## ordered NbMo2.5W2.5 (P2/c), biaxial ε_∥ = -0.5%, (001) plane
HISS results
mean atomic volume: 15.7 A^3/atom